First-principles data

Within r²SCAN+rVV10, Ni2In3 (01-11) on SrTiO3 (110) (remark: this method failed a lab check: work of separation) is found to have a separation work of 0.77 J/m².
Fm-3m LaMg3(110) on Pnnm CaCl2(010) was studied in r²SCAN+rVV10, where its shortest interatomic distance across the interface equals 2.55 Å and its potential step due to the interface dipole equals -0.53 eV.
Within r²SCAN+rVV10, hexagonal CdSe (10-10) on BeO (11-20) is found to have a separation work of 0.27 J/m², a shortest interatomic distance across the interface of 2.41 Å and a potential step due to the interface dipole of 0.35 eV.
Within r²SCAN with HSE06 band edges, the NbRh/4H-SiC (000-1) interface (remark: this method failed its lab check) is found to have an n-type Schottky barrier height of 1.33 eV and a p-type Schottky barrier height of 1.80 eV.
Pm-3m Mg3NF3(100) on P63/mmc MoTe2(0001) was studied in r²SCAN+rVV10, where its separation work equals 0.41 J/m², its shortest interatomic distance across the interface equals 3.25 Å and its potential step due to the interface dipole equals -0.22 eV.
Within r²SCAN, the MgB2/ZnO (000-1) interface is found to have an interfacial energy γ of -2.68 J/m².
Within r²SCAN+rVV10 with HSE06 band edges, Pt3Sn (111) in contact with thortveitite-structured Sc2Si2O7 (111) is found to have an n-type Schottky barrier height of 2.65 eV.
the CuInSe2 (101)/rhombohedral Al2O3 (01-12) interface was studied in r²SCAN+rVV10 with HSE06 band edges, where its band offset VBM(CuInSe2) − VBM(Al2O3) equals 3.00 eV and its band offset CBM(CuInSe2) − CBM(Al2O3) equals -4.45 eV.